First-principles data

Calculations on the (010) facet of Mg3CdTe4 (#31) (against: water) with band alignment (HSE06, as a correction to r2SCAN+rVV10) yield a HSE06 limiting driving force for water splitting at pH 7 on the most stable surface of 0.80 eV.
With band alignment (HSE06, as a correction to r2SCAN+rVV10), we obtain for the (11-26) facet of Ba2Sr2ZnTiSb2O12 (#148) (against: water) (remark: about 0.7 eV less on a face of like energy) a HSE06 limiting driving force for water splitting at pH 7 on the most stable surface of 1.28 eV.